* perovskite KNbO3, (111) film at 0% biaxial strain, space group Cm, pseudocubic axes a ≤ b ≤ c, single domain at 0 K and fixed strain: GGA-PBEsol (remark: the same calculation in r2SCAN+rVV10 missed its lab check; functionals give different space groups; the cell is polar, so this may be a frozen ferroelectric's response) permittivity between fields of ±1 MV/cm (normal to the film) 54.6, polarization induced by 1 MV/cm (normal to the film, in the stiffer sense) 4.50 μC/cm², energy density stored at 1 MV/cm (normal to the film, in the stiffer sense) 2.25 J/cm³
* Ta-substituted SrZrO<sub>3</sub> perovskite (2 Ta replacing Zr, 1 Sr vacancy, 8-f.u. cell), 0 K clamped monodomain response, lowest-energy atomic arrangement found, zero-stress geometry in P1, axes a<sub>pc</sub> ≤ b<sub>pc</sub> ≤ c<sub>pc</sub>: GGA-PBEsol (remark: not checked against measurements; the cell is polar, so this may be a frozen ferroelectric's response) permittivity between fields of ±1 MV/cm (along b) 47.0, polarization induced by 1 MV/cm (along b, in the stiffer sense) 4.05 μC/cm², energy density stored at 1 MV/cm (along b, in the stiffer sense) 2.00 J/cm³, polarization induced by 1 MV/cm (along b, in the softer sense) 4.09 μC/cm², energy density stored at 1 MV/cm (along b, in the softer sense) 2.04 J/cm³
* (La, N) co-substituted perovskite SrZrO<sub>3</sub> (1 La on Sr sites and 1 N on O sites per 8 formula units), lowest-energy configuration found, zero stress, space group Pm, pseudocubic axes a ≤ b ≤ c, single-domain response at 0 K and constant strain: DFT-LDA (remark: not checked against measurements; the cell is polar, so this may be a frozen ferroelectric's response) permittivity between fields of ±1 MV/cm (along c) 38.4, polarization induced by 1 MV/cm (along c) 3.31 μC/cm², energy density stored at 1 MV/cm (along c) 1.65 J/cm³